First-principles data

Within MACE-MPA-0 (machine-learned potential), tetragonal ordered Fe3Sn0.5Ge0.5 (P4/mmm) is found to have a Voigt–Reuss–Hill shear modulus of 57.35 GPa, a Hill Young's modulus EH of 152.9 GPa, an elastic constant C11 of 192.4 GPa, an elastic constant C12 of 129.6 GPa, an elastic constant C13 of 138.5 GPa and an elastic constant C33 of 173.5 GPa.
tetragonal VPd2Zn (P4/mmm) (cell parameters taken from VPd2Au) was studied in DFT (PBEsol), where its near-Fermi-level density of states (DOS, window half-width ≈ 0.2 eV) equals 0.630 states/eV per atom, its mean carrier speed at the Fermi energy equals 4.157 10⁵ m/s, its ħω_p (directional average) equals 4.744 eV, its ab-plane unscreened plasma frequency equals 4.680 eV, its unscreened plasma frequency along c equals 4.869 eV and its orientationally averaged ρλ figure of merit equals 10.92 10⁻¹⁶ Ω m².
monoclinic ordered Ba1.5Sr0.5Ag2S3 (Cm) (cell parameters taken from Ba3SrAg4Se6) was studied in DFT (PBEsol), where its lowest Γ-point phonon frequency excluding acoustic modes (imaginary reported as negative) equals 25.80 1/cm.
Within PET-OMAD-S (machine-learned potential), orthorhombic HfAg (Pmma) is found to have an atomic volume of 18.8 A^3/atom.
tetragonal BaCuSn3 (I4mm) (+1% biaxial strain parallel to (100), zero out-of-plane strain) was studied in HSE06 hybrid DFT (remark: without LO-TO splitting), where its highest-frequency Γ mode without LO–TO splitting equals 158 1/cm.
tetragonal VTa2B2 (P4/mbm) (cell parameters taken from VMo2B2) was studied in DFT-LDA, where its near-Fermi-level density of states (DOS, window half-width ≈ 0.2 eV) equals 0.296 states/eV per atom.
Within PET-OMAD-S (machine-learned potential), tetragonal YIn2Al (P4/mmm) is found to have an atomic volume of 22.1 A^3/atom.
3R-LaCuO2 (biaxially strained by +2.4% in the (0001) plane) was studied in SCAN+rVV10, where its E_strain equals 10.30 meV atom⁻¹ and its average in-plane normal stress (+ tensile, − compressive) equals 3.784 GPa.
Within LAK, monoclinic Sr2HgO2Cl2 (C2/m) is found to have a theoretical smallest direct gap of 4.473 eV.
Within PET-OMAD-S (machine-learned potential), tetragonal ZrHf2Ru (P4mm) is found to have a lowest Γ-point phonon frequency excluding acoustic modes (imaginary reported as negative) of 97.50 1/cm.
half-Heusler HfRhAs (F-43m) was studied in r2SCAN meta-GGA (remark: without LO-TO splitting), where its highest-frequency Γ mode without LO–TO splitting equals 211 1/cm.
Within rMS-RPBEl, orthorhombic ZrTi2O (Cmmm) is found to have an atomic volume of 15.0 A^3/atom.